First-principles data

* InGaZnO4 (R3m), +2% uniaxial strain along [11-20], other dimensions held: PBEsol strain energy 3.238 meV per atom, uniaxial stress (+ tensile, − compressive) 4.752 GPa
* sulphotsumoite (Bi₃Te₂S): PBE+D3(BJ) lowest optical phonon frequency at Γ (imaginary shown as negative) 18.69 cm⁻¹
* In₄O₄SSe (Pmmm, no. 47), +2% biaxial strain in the (001) plane: PET-MAD-S 1.6 (machine-learned potential) strain energy 9.177 meV per atom, ⟨σ∥⟩ (tension positive) 4.154 GPa
* ordered SnGe₂Ta₀.₅Nb₁.₅Sb (I4mm, no. 107): PBE (remark: doubtful: it includes the strain energy of another functional's geometry) enthalpy of formation -0.2 eV atom⁻¹